r2SCAN run on strontium iridium gallium silicide (Sr2Ir4GaSi3) (space group P-4m2, No. 115) finished: plasma frequency = 4.02 eV, r.m.s. Fermi speed = 5.43 ×10⁵ m/s, λ × ρ_0 = 16.9 ×10⁻¹⁶ Ω m², lowest plasma frequency ω_p = 2.91 eV, maximum plasma frequency = 4.47 eV, resistivity scaling figure of merit ρλ for the best axis = 13.6 ×10⁻¹⁶ Ω m²
HSE06 run on C14H15FeNO2 (space group P2_1, No. 4) finished: computed smallest direct band-gap energy E_g,dir = 4.62 eV, computed E_g^SOC = 4.58 eV
r2SCAN+rVV10 run on strontium zinc antimonide (SrZnSb) (space group C2/m, No. 12) finished: conduction-band density-of-states effective mass = 0.86 m0, effective density of states for electrons at T = 300 K = 2e+19 per cm³, ΔE to next CB = 0.21 eV, m_h = 0.45 m0, effective hole mass for density of states calculations = 0.93 m0, hole effective density of states (Nv) at 300 K = 2.2e+19 per cm³
r2SCAN run on scandium rhodium silicide (Sc2Rh5Si3) (space group Cmc2_1, No. 36) finished: average net Bader charge per Sc atom = 1.63 e, average net Bader charge per Rh atom = -0.96 e, average net Bader charge per Si atom = 0.52 e
r2SCAN run on Ca2Mg3Ga (space group Cm) finished: σ_abs/V for a small spherical nanoparticle in water at λ = 400–700 nm = 23 μm²/μm³, σ_abs/V for a small spherical nanoparticle in water at λ = 700–1350 nm = 3.6 μm²/μm³
r2SCAN run on intermetallic ScTiNi14 (space group P4/mmm, No. 123) finished: magnetic moment at the Sc site = -0.09 μB, magnetic moment at the Ti site = -0.19 μB
r2SCAN+U run on rubidium cerium indium bromide (RbCeIn2Br6) (space group R3, No. 146) finished: magnetic moment per atom = 0.10 Bohr magnetons per atom
r2SCAN + spin-orbit coupling run on radium manganese hydride (RaMnH9) (space group P6_3/mmc, No. 194) finished: hole-band spin splitting = 0.00 meV, valence-band spin-splitting strength α_v = 0.00 eV Å, spin splitting of the conduction band = 0.00 meV, coefficient α of the linear-in-k spin splitting in the conduction band = 0.00 eV Å
r2SCAN run on scandium zirconium iron antimonide (Sc3Zr3FeSb2) (space group P-62m, No. 189) finished: μ_0M = 0.078 T, P(E_F) = 8 %
r2SCAN run on rubidium mercury cadmium fluoride (Rb2HgCdF6) (space group Fm-3m, No. 225) finished: Cd–F nearest-neighbor distance = 2.20 Å, Hg–F nearest-neighbor distance = 2.28 Å, Rb–F nearest-neighbor distance = 3.17 Å
r2SCAN run on Ti2MoZn (space group Fm-3m) finished: per-atom electron population of the occupied Ti(3d) states = 2.9, occupied Ti 3d band center relative to the Fermi level = -1.54 eV, per-atom electron population of the occupied Mo(4d) states = 5.7, occupied Mo 4d band center relative to the Fermi level = -1.65 eV, per-atom electron population of the occupied Zn(3d) states = 9.9, occupied Zn 3d band center relative to the Fermi level = -7.15 eV
r2SCAN+rVV10 run on In1 O3 P1 (space group P-42_1c, No. 114) finished: effective mass of electrons = 0.73 m0